{"formula": "Ba₆N₂PSb", "sg": "P4/mmm", "xc": "GGA-PBEsol", "calculated band-gap energy [eV]": 0.00}
{"formula": "manganese silicon nitride", "sg": "Pna2₁", "xc": "GGA-PBEsol", "electron band mass [m0]": 3.45}